First-principles data

Crystal; Symmetry; Theory; Bulk modulus [GPa]; experiment
Ru2CoNiAl4 intermetallic; #139; PBEsol; 197; -
VNiGa intermetallic; #187; MACE-MPA-0 (machine-learned potential); 151; -
Au2Ga2Sn; P63/mmc; PBEsol; 89; -
Na2Nb2Se3S; #156; PBEsol; 71; -
RbScHgBr6 (rubidium scandium mercury bromide); #149; PET-OMAD-S (machine-learned potential); 12; -
Ti5MoRu4 intermetallic; #123; PBEsol; 222; -
Li3AcAs2 (lithium actinium arsenide); #12; PET-OMat-S (machine-learned potential); 48; -
Sn3S4Se2; #12; PET-MAD-S 1.6+D3(BJ) (machine-learned potential); 37; -
Na2ScSbSe3S; Pm; PBEsol; 44; -
HfZr5C4 (hafnium zirconium carbide); #12; PBEsol; 168; -
Y5CuGa4 intermetallic; #123; PBEsol; 73; -
Y3Sc4N7 (yttrium scandium nitride); #107; PBEsol; 186; -
Cs2GeBr3Cl2I; #8; PBEsol; 11; -
VMnFeGa intermetallic; #216; PBEsol; 235; -
CoPt2Ni intermetallic; #25; PBEsol; 254; -
InAl4As4Sb; R3m; PBEsol; 64; -
Mn3Fe6SiGe2; Immm; PBEsol; 250; -
Fe2InGa3Se8 (iron indium gallium selenide); #5; PET-OMat-S (machine-learned potential); 34; -
TaTi3Ru4 intermetallic; #229; SevenNet-0 (machine-learned potential); 225; -
Ta3Si2 (tantalum silicide); #127; PBEsol; 224; -
Ca3Y3As2PS3; #8; HISS; 69; -
Rb2CaZn2S4; C2/m; HSE06; 31; -
InGa4P3NSb; #8; PET-OMat-S (machine-learned potential); 72; -
ReO3-type tungstic oxide; -; PET-OMAD-S (machine-learned potential); 234; WO3 (P21/c): bulk modulus = 27 GPa